Computed values

PBEsol gives cubic Rb₃CrTe₄ (I4̄3m) (ε_biax = -1.5% in the (001) plane) a net magnetization of 0.12 μB per atom.
PBEsol predicts that tetragonal Ta₂WFe (P4/mmm) (spins antiparallel between neighbouring (001) planes) has a net magnetization of 0.00 μB per atom.
v2-sregTM gives monoclinic Fe₂PdPtTe₈ (C2/m) (biaxially strained by +2% in the (001) plane, cell otherwise fixed) a net magnetization of 0.17 μB per atom.
PBEsol predicts that trigonal trisodium hexafluorochromate (Na₃CrF₆) (P3̄1c) has a net magnetization of 0.30 μB per atom.